{"formula": "Mn5As4", "sg": "Cmc21", "xc": "r2SCAN", "site magnetic moment (max.) [μ_B]": 4.00, "magnetization [T]": 0.28, "magnitude of the spin polarisation P at the Fermi energy [%]": 6, "E(lowest non-FM order) − E(FM) [meV per magnetic atom]": -107}
{"formula": "Ca36IrN11Te18", "sg": "P321", "xc": "HSEsol", "volume [Å^3/atom]": 25}